Calculated properties

At the SevenNet-0 (machine-learned potential) level, HfZrGeSnO8 (space group I-4) shows an E_form of -2.55 eV per atom.